{"formula": "a free-standing (101) film of 6 cation layers cut from tetragonal (P42/nmc) HfO2", "case": "indexed on a 3.6 × 3.6 × 5.2 Å cell, bare, doped with 1 Nb for Hf and 1 N for O per 45 Å² cell, dopants in the middle layers", "xc": "r2SCAN+rVV10", "remark": "not checked against measurements; the doped film is only metastable", "solution energy (taking up monoclinic NbON and giving off monoclinic HfO2) [eV per Nb]": 0.560, "magnitude of the change in the vacuum-level step ΔE_vac due to doping [eV]": 0.03}